{"compound": "monoclinic TiZrN2O", "space_group": "Cm", "system": "under uniaxial strain of +0.8% in the [100] direction", "method": "PBEsol", "calculated smallest direct gap [eV]": 1.484}